First-principles data

DFT (PBEsol) gives CsAgSe (space group P63/mmc) (remark: without LO-TO splitting) a highest Γ-point phonon frequency of 154 cm-1.

DFT (PBEsol) gives GeS2 (space group P41212) a max. Γ phonon freq. (computed cell) of 419.0 cm-1.

HLE17 gives CoB (space group Pnma) (+1.6% biaxial strain in the (001) plane) a DOS within ~0.2 eV of EF of 0.237 states/eV per atom.

PET-MAD-S 1.6 (machine-learned potential) gives ordered Ca2CuSb0.5As0.5Bi (space group Cm) a formation energy of -0.78 eV atom⁻¹.

SevenNet-l3i5 (machine-learned potential) predicts that Pb3W2N6 (space group I4/mmm) has a formation energy of 0.03 eV atom⁻¹.

HSE06 hybrid DFT predicts that AlGaZr (space group Pmma) has a V/N of 17.7 Å3/atom.

MVS gives Sc4YLa3Sb4 (space group I4mm) (under +1.8% shear between [001] and [100]) a calculated Eg of 0.00 eV.

r2SCAN meta-GGA gives Y5Te (space group P4/mmm) a DOS within ~0.2 eV of EF of 1.460 states/eV per atom, a directionally averaged bare plasma frequency of 2.467 eV, an in-plane Drude plasma frequency of 2.304 eV, a c-axis Drude plasma frequency of 2.766 eV, a ρ × λ (directional average) of 19.29 10⁻¹⁶ Ω m² and a ρ0λ within the basal plane of 21.05 10⁻¹⁶ Ω m².